compound & symmetry & case & functional & remark & result \\
\hline
rhombohedral RbGdTe$_{2}$ & R$\bar{3}$m & - & HSE06 & - & largest spin moment on one atom 6.884 μB \\
rhombohedral Ba$_{3}$NiO$_{4}$ & R$\bar{3}$c & -0.5% isotropic strain within the (0001) plane & vdW-DF & - & largest spin moment on one atom 1.253 μB \\
rhombohedral LiLa$_{2}$FeO$_{6}$ & R$\bar{3}$ & +0.75% [0001] uniaxial strain & mBJ & not the ground state & largest spin moment on one atom 2.407 μB \\
rhombohedral CrNiF$_{6}$ & R$\bar{3}$ & -2% isotropic strain within the (0001) plane & PBEsol & - & largest spin moment on one atom 1.773 μB; energy relative to the unstrained cell 1.625 meV/atom; mean in-plane stress, positive in tension -1.198 GPa \\